Computed values

NaNpI6 in R-3 by r2SCAN+U => EFG Vzz (Na) -0.035 ×10²¹ V/m², EFG asymmetry parameter η at the Na site 0.13, modulus of the sodium nuclear quadrupole coupling e²Qq/h 0.087 MHz, highest nuclear quadrupole resonance frequency of sodium 0.044 MHz, EFG Vzz (I) 26.6 ×10²¹ V/m², EFG asymmetry parameter η at the I site 0.29
C13H10Br2N2O in C2/c, no. 15 by HSE06 hybrid DFT => calculated minimum vertical gap between the valence and conduction bands 4.37 eV, calculated band gap including spin-orbit coupling 4.30 eV